Calculated properties

At the LAK on r²SCAN geometries level, an O atom (bonded to 1 In, 1 Ga and 1 Zn; to 2 In, 1 Ga and 1 Zn without the defect; 3.84 Å from the defect) at an O vacancy holding two H (charge 0; as two H on metals; the missing O was bonded to 2 Ga and 1 Zn; nearest metals Zn at 1.8 Å, Ga at 2.0 Å, Ga at 2.2 Å, In at 3.6 Å and Zn at 3.7 Å) in amorphous InGaZnO4 (cooled at 270 K/ps) (remark: such values missed their lab check; a learned potential made the glass; includes a lasting rearrangement of the glass; the sign means little, as η is near 1) shows a C_Q (e²qQ/h) of ¹⁷O of -2.45 MHz.